Calculated properties

Calculations on a surface Ti atom (bonded to 5 O and H; 1.7 Å below the adsorbate-free surface's top heavy atom) beside intact adsorbed SiH2Cl2 on surface-hydroxylated anatase TiO$_2$(001) (4.7 OH_t/nm²) (adsorption density 0.78 nm⁻²) with r2SCAN ΔSCF on r2SCAN+rVV10 geometries (remark: its lab check passed, but had no case like this; the real surface's full reconstruction is left out; partly dissociated, with a bond stretched by over 18%; less sure for a transition metal in a compound) yield a Ti 2p3/2 chemical shift referenced to the substrate's own Ti 2p3/2 line of 0.06 eV, a Ti 2p3/2 initial-state shift vs. the substrate line of -0.03 eV and a ΔBE_final(Ti 2p3/2) vs. substrate peak of 0.09 eV.